Within r²SCAN+U, Li4FeAlO6 (C2) is found to have an energy offset ΔE to the next same-spin valence band of 0.00 eV.

Within r²SCAN+rVV10, Na2TlRhCl6 (R3) is found to have a Bader volume averaged over Na sites of 9.3 Å³, a Bader volume averaged over Tl sites of 31.2 Å³, a Bader volume averaged over Rh sites of 13.4 Å³ and a Bader volume averaged over Cl sites of 30.9 Å³.

Mg8Pd2Zn (C2/m) was studied in r2SCAN, where its wavelength of the dip in reflectivity equals 740 nm and its reflectance at the local minimum of the reflection spectrum equals 76 %.

CaUSbO2 (I4mm) was studied in r2SCAN, where its Fermi-level DOS projected onto Ca 3d orbitals (per eV per Ca atom) equals 0.051, its Fermi-level DOS projected onto U 6d orbitals (per eV per U atom) equals 0.085, its Fermi-level DOS projected onto U 5f orbitals (per eV per U atom) equals 0.78, its Fermi-level DOS projected onto Sb 5s orbitals (per eV per Sb atom) equals 0.025, its Fermi-level DOS projected onto Sb 5p orbitals (per eV per Sb atom) equals 0.45 and its Fermi-level DOS projected onto O 2p orbitals (per eV per O atom) equals 0.024.